Calculated properties

compound & system & method & remark & normal component of stress at 24% extension [GPa] & normal component of stress at 27% extension [GPa] & normal component of stress at 28.5% extension [GPa] & normal component of stress at 29.25% extension [GPa] \\
\hline
interstitial O at the Σ5 (210)[001] symmetric tilt grain boundary in fcc Cu & 1 O atom per 0.14 nm² of GB, loaded normal to the GB at 0 K, lateral dimensions fixed, 30-site bicrystal, minimum width 3.6 Å, GB spacing 12 Å, strain relative to the clean bicrystal length, tension positive & PBEsol & a rearranged structure's, as it has already given way in part & 12.4 & 14.3 & 15.1 & 15.5 \\